reaction Ru(hfac)2(CO)2* + O* → Ru(CF3C(O)CC(CF3)O)(hfac)(CO)2* + OH* on Ru(0001), hfac: hexafluoroacetylacetonate / r2SCAN+rVV10//rev-vdW-DF2 (remark: the same calculation in rev-vdW-DF2 missed its lab check) / activation barrier with respect to the separately adsorbed reactants: 2.70 eV
cyclo[CCH₂CH₂CHCCH₂CH₂CH]* + O* → cyclo[CCH₂CH₂CHCCHCH₂CH]* + OH* on Ir(111) / RPBE//rev-vdW-DF2 / activation barrier with respect to the separately adsorbed reactants: 1.26 eV
surface reaction MoO₂(CH₃)Br* + H* ⟶ MoO₂Br* + CH₄* on the Mo(111) slab / rev-vdW-DF2 (remark: this method missed its lab check) / activation barrier with respect to the separately adsorbed reactants: 0.89 eV
cyclo[CCCH₂CH₂CHCHCH₂CH]* + O* → cyclo[CCCH₂CHCHCHCH₂CH]* + OH* on Rh(211) / optB88-vdW//rev-vdW-DF2 (remark: the same calculation in rev-vdW-DF2 missed its lab check) / activation barrier with respect to the separately adsorbed reactants: 1.52 eV
EtCp* + O* → cyclo[C(CHCH₃)CHCHCHCH]* + OH* on Ni(111) / r2SCAN+rVV10//rev-vdW-DF2 (remark: the same calculation in rev-vdW-DF2 missed its lab check; the barrier may be too low, as DFT didn't follow the whole path) / activation barrier with respect to the separately adsorbed reactants: 0.84 eV